First-principles data

As2BaNi2O8 [No. 148], at 300 K; r2SCAN+U; wavenumber below which vibrational modes carry 50% of the heat current 56 cm^-1; wavenumber below which vibrational modes carry 90% of the heat current 190 cm^-1
Mg2Pt3O8 [C2/m], at 600 K; r2SCAN meta-GGA; wavenumber below which vibrational modes carry 50% of the heat current 65 cm^-1; wavenumber below which vibrational modes carry 90% of the heat current 163 cm^-1
post-perovskite F3NaZn [No. 63], at 300 K; r2SCAN meta-GGA; wavenumber below which vibrational modes carry 50% of the heat current 82 cm^-1; wavenumber below which vibrational modes carry 90% of the heat current 275 cm^-1
1:2 ordered perovskite Ba3MgO9Ta2, at 300 K; r2SCAN meta-GGA; wavenumber below which vibrational modes carry 50% of the heat current 70 cm^-1; wavenumber below which vibrational modes carry 90% of the heat current 299 cm^-1
HfLaO6Sb [No. 149], at 600 K; r2SCAN meta-GGA; wavenumber below which vibrational modes carry 50% of the heat current 58 cm^-1; wavenumber below which vibrational modes carry 90% of the heat current 184 cm^-1
CaAl4Te7 [Pmn21], at 600 K; r2SCAN+rVV10; wavenumber below which vibrational modes carry 50% of the heat current 25 cm^-1; wavenumber below which vibrational modes carry 90% of the heat current 83 cm^-1
CeClO [No. 129], at 300 K; r2SCAN+U; wavenumber below which vibrational modes carry 50% of the heat current 78 cm^-1; wavenumber below which vibrational modes carry 90% of the heat current 347 cm^-1
PdSe2 [No. 14], at 300 K; r2SCAN+rVV10; wavenumber below which vibrational modes carry 50% of the heat current 45 cm^-1; wavenumber below which vibrational modes carry 90% of the heat current 157 cm^-1
ordered MoSe0.5S1.5 [No. 156], at 600 K; r2SCAN+rVV10; wavenumber below which vibrational modes carry 50% of the heat current 100 cm^-1; wavenumber below which vibrational modes carry 90% of the heat current 162 cm^-1
D024 TiPd3 [P63/mmc], at 300 K; r2SCAN meta-GGA; wavenumber below which vibrational modes carry 50% of the heat current 77 cm^-1; wavenumber below which vibrational modes carry 90% of the heat current 158 cm^-1
Ag2HgSiTe4 [I-42m], at 300 K; r2SCAN+rVV10; wavenumber below which vibrational modes carry 50% of the heat current 22 cm^-1; wavenumber below which vibrational modes carry 90% of the heat current 77 cm^-1
CuInSe4Sn [No. 82], at 300 K; r2SCAN+rVV10; wavenumber below which vibrational modes carry 50% of the heat current 32 cm^-1; wavenumber below which vibrational modes carry 90% of the heat current 56 cm^-1
AsMgNa [No. 129], at 300 K; r2SCAN meta-GGA; wavenumber below which vibrational modes carry 50% of the heat current 61 cm^-1; wavenumber below which vibrational modes carry 90% of the heat current 265 cm^-1
BiCa2NSr [No. 123], at 600 K; r2SCAN+rVV10; wavenumber below which vibrational modes carry 50% of the heat current 74 cm^-1; wavenumber below which vibrational modes carry 90% of the heat current 269 cm^-1
BaIn2Te4 [No. 66], at 600 K; r2SCAN+rVV10; wavenumber below which vibrational modes carry 50% of the heat current 26 cm^-1; wavenumber below which vibrational modes carry 90% of the heat current 72 cm^-1
CaCu2O4 [Pmna], at 300 K; r2SCAN meta-GGA; wavenumber below which vibrational modes carry 50% of the heat current 76 cm^-1; wavenumber below which vibrational modes carry 90% of the heat current 203 cm^-1
Al3Ru2 [No. 139], at 600 K; r2SCAN meta-GGA; wavenumber below which vibrational modes carry 50% of the heat current 98 cm^-1; wavenumber below which vibrational modes carry 90% of the heat current 205 cm^-1
orthorhombic C2Cr3, at 300 K; r2SCAN meta-GGA; wavenumber below which vibrational modes carry 50% of the heat current 128 cm^-1; wavenumber below which vibrational modes carry 90% of the heat current 249 cm^-1
CrMgS4Y [No. 74], at 600 K; r2SCAN meta-GGA; wavenumber below which vibrational modes carry 50% of the heat current 47 cm^-1; wavenumber below which vibrational modes carry 90% of the heat current 146 cm^-1
La2O6SnSr [No. 148], at 300 K; r2SCAN meta-GGA; wavenumber below which vibrational modes carry 50% of the heat current 43 cm^-1; wavenumber below which vibrational modes carry 90% of the heat current 192 cm^-1
NiSn(BO3)2 [R-3], at 600 K; r2SCAN+U; wavenumber below which vibrational modes carry 50% of the heat current 96 cm^-1; wavenumber below which vibrational modes carry 90% of the heat current 232 cm^-1
BaO6Ta2 [No. 12], at 300 K; r2SCAN meta-GGA; wavenumber below which vibrational modes carry 50% of the heat current 50 cm^-1; wavenumber below which vibrational modes carry 90% of the heat current 319 cm^-1
MnO4Ru [No. 109], at 600 K; r2SCAN+U; wavenumber below which vibrational modes carry 50% of the heat current 107 cm^-1; wavenumber below which vibrational modes carry 90% of the heat current 238 cm^-1
TlSe-type InKS2, at 300 K; r2SCAN meta-GGA; wavenumber below which vibrational modes carry 50% of the heat current 58 cm^-1; wavenumber below which vibrational modes carry 90% of the heat current 127 cm^-1